Calculated properties

formula	symmetry	case	functional	remark	activation energy for H$_2$* dissociation (ML potential energies and geometries) [eV]	energy of the H$_2$ dissociation transition state, optimised and evaluated with a machine-learned interatomic potential [eV]	MLIP energy of adjacent coadsorbed H$_2$ fragments (MLIP-relaxed structures) [eV]
Co$_4$Ge$_3$Sb$_6$Se$_3$ (02$\bar{2}$1) surface	R$\bar{3}$	-	PET-MAD, on structures that it relaxed and DFT didn't	on (02−21), next to Co	0.14	-0.31	-0.33
ReB2-type RuB2	P63/mmc	(10-10) surface	PET-MAD, on structures that it relaxed and DFT didn't	on (10−10), next to Ru	0.01	-0.60	-0.72